DFT results

Task: estimate the WC result for NaGaTe2 (space group Cccm) (remark: doubtful).
Answer: hole conductivity effective mass (directional harmonic mean) 0.851 m_e

Task: estimate the HSE06 hybrid DFT result for Sr2AgAuBi2 (space group P-4m2) (uniaxial strain ∥ [100]: +2%, transverse dimensions constant).
Answer: calculated bandgap energy 0.00 eV